formula & symmetry & theory & result \\
\hline
Zn$_2$CoTa$_2$O$_8$ & C2/c & Boltzmann equation in r2SCAN & ratio of coherence conductivity κ$_c$ to total lattice thermal conductivity κ$_L$ at 300 K (BTE with the r2SCAN functional) 12.66 %; mean relative phonon linewidth at 300 K (r2SCAN) 2.5 % \\
CoPSe & Pbca & Boltzmann equation in r2SCAN+rVV10 & ratio of coherence conductivity κ$_c$ to total lattice thermal conductivity κ$_L$ at 300 K (BTE with the r2SCAN functional) 0.73 %; max/min LTC anisotropy at 300 K (DFT-r2SCAN + BTE) 1.31; lowest directional κ$_L$ at 300 K (r2SCAN, phonon BTE) 22.11 W m-1 K-1; mean relative spectral width of the phonon modes at 300 K from Boltzmann transport theory at the r²SCAN level 0.21 %; BTE-calculated mean phonon thermal conductivity κ$_{ph}$ at 300 K using the r²SCAN functional 26.47 W m-1 K-1 \\
Li$_2$PtO$_2$ & Immm & Boltzmann equation in r2SCAN & ratio of coherence conductivity κ$_c$ to total lattice thermal conductivity κ$_L$ at 300 K (BTE with the r2SCAN functional) 2.07 %; max/min LTC anisotropy at 300 K (DFT-r2SCAN + BTE) 3.64; r2SCAN phonon thermal conductivity κ$_{ph}$ in the direction of poorest heat conduction at 300 K 7.31 W m-1 K-1; mean relative spectral width of the phonon modes at 300 K from Boltzmann transport theory at the r²SCAN level 3.50 %; BTE-calculated mean phonon thermal conductivity κ$_{ph}$ at 300 K using the r²SCAN functional 14.36 W m-1 K-1 \\
MgAl$_2$Te$_4$ & I-4 & Boltzmann equation in r2SCAN & ratio of coherence conductivity κ$_c$ to total lattice thermal conductivity κ$_L$ at 300 K (BTE with the r2SCAN functional) 0.68 %; max/min LTC anisotropy at 300 K (DFT-r2SCAN + BTE) 1.33; lowest directional κ$_L$ at 300 K (r2SCAN, phonon BTE) 4.92 W m-1 K-1; mean relative spectral width of the phonon modes at 300 K from Boltzmann transport theory at the r²SCAN level 0.70 %; avg. lattice thermal conductivity (LTC) at 300 K with the r2SCAN meta-GGA 5.46 W m-1 K-1 \\